{"compound": "baddeleyite-type hafnium oxide", "system": "Rh_i defect, net spin 1 μB at charge +2 and 0 μB at charge +1", "method": "DD-r2SCAN", "remark": "the host also self-traps holes; such values missed their lab check", "photon energy of vertical emission on hole capture at charge +1, if radiative [eV]": 1.80, "Franck-Condon photoionization energy for hole release from charge +2 [eV]": 3.74}